{"formula": "cubic La4Rh7Sb6", "sg": "Im-3m", "xc": "DFT-r2SCAN", "field gradient Vzz (La) [×10²¹ V/m²]": 17.7, "field gradient's asymmetry (La)": 0.00, "quadrupole coupling size (La) [MHz]": 88.4, "highest NQR line (La) [MHz]": 18.9, "field gradient Vzz (Sb) [×10²¹ V/m²]": 12.6, "field gradient's asymmetry (Sb)": 0.00}